First-principles data

Crystal & Space group & Case & Method & Result \\
\hline
L10 FePt & P4/mmm & (201) surface & r2SCAN meta-GGA & electron work function 4.55 eV \\
Ba2La2NiAs4 & P21/c & - & r2SCAN meta-GGA & enthalpy of formation -1.35 eV per atom \\
Ba$_{4}$Au$_{2}$BiSb & P4/mmm, No. 123 & (112) surface plane & r²SCAN+rVV10 & E$_{surf}$ 0.61 J/m² \\
ReCoCu$_{2}$AuGe & P3m1, No. 156 & - & r2SCAN meta-GGA & V/N 13.7 Å³ per atom \\
NiZr2O5 & P21/c & - & r²SCAN+U & maximum local magnetic moment 1.67 μ_B; saturation magnetic polarisation J$_{s}$ 0.00 T; FM stabilisation energy against the most favourable competing order -54 meV per magnetic atom \\
Ti7Mn8Ga & Pm-3m & - & DFT (PBEsol) & shear modulus μ 74 GPa; elastic modulus (E) 194 GPa \\
Mn3Fe3Si2P & P-62m & - & r2SCAN meta-GGA & enthalpy of formation -0.43 eV per atom \\
LaMnCoSi$_{2}$ & P4/nmm, No. 129 & - & r2SCAN meta-GGA & net magnetization 0.00 μB per atom \\